Q: What does HSE06 give for monoclinic C₆H₁₆I₂N₂Pd [C2/c] (under 4 GPa pressure)?
A: The effective mass of electrons is 1.02 m₀.

Q: What does PBEsol give for tetragonal InAuGeS₄ [I4̄]?
A: The effective mass of electrons is 0.16 m₀.

Task: estimate the HSE06+D3 result for monoclinic C₆H₄BClF₃AsO₂ [C2/c].
Answer: effective mass of electrons 6.89 m₀

Task: estimate the r2SCAN+D3(BJ)-ATM+SOC result for rhombohedral CIN [R3m] (remark: doubtful).
Answer: effective mass of electrons 0.93 m₀

Task: estimate the PBEsol result for tetragonal MgSr₄O₅ [I4/m] (remark: doubtful).
Answer: effective mass of electrons 0.57 m₀

Task: estimate the rVV10 result for C8H6Se2 [P21/c] (at 1 GPa) (remark: doubtful: two programs disagree under rVV10).
Answer: effective mass of electrons 1.93 m₀

Q: What does PBEsol+D3(BJ) give for tetragonal MgRbSb [P4/nmm]?
A: The effective mass of electrons is 0.24 m₀.

Q: What does HSE06+D3 give for triclinic Ta₂O₅ (tantalum(V) oxide) [P1̄] (lattice fixed to that of V₂O₅)?
A: The effective mass of electrons is 0.99 m₀.